Simulation summary

When O₇P₂Ti (P2₁/c, #14) is calculated with DFT (r2SCAN), the density is 2.85 g/cm³, the energy above competing phases is -80 meV/atom and the cohesive energy is 5.83 eV/atom. Experimentally, O7P2Ti (cubic, Pa-3) has a density of 3.106 g/cm³ (x-ray data).